At the r2SCAN+D3(BJ) level, Ru substituting for Ta in Ba2BiTaO6 [R-3] (1 in 4) shows a ΔE_sub of 7.2 eV. At the HSE06 level, sulfur substituting for nitrogen (S_N) (site 4 of 5) in monoclinic AsGa3In3N5 [Cm, monoclinic] (substitution level 1/15) (remark: doubtful: it includes the strain energy of another functional's geometry) shows a ΔE_sub of -1.4 eV.